Calculated properties

crystal	symmetry	functional	remark	energy relative to the I-4 structure [meV/atom]
LiH2N	Pccn, orthorhombic	SCAN	doubtful: it includes the strain energy of another functional's geometry	23.79
Li2ZnSnS4	I-42m	SCAN	doubtful: it includes the strain energy of another functional's geometry	9.86
ZnGa2S4	Fd-3m, cubic	PET-OMAD-S+D3(BJ) (machine-learned potential)	-	54.08